Crystal & Space group & Method & Volume [Å³ per atom] \\
\hline
LiCu$_{3}$HfS$_{4}$ & P$\bar{4}$3m, no. 215 & GGA-PBE & 20 \\
KBa$_{2}$O & Cmme, no. 67 & GGA-PBE & 55 \\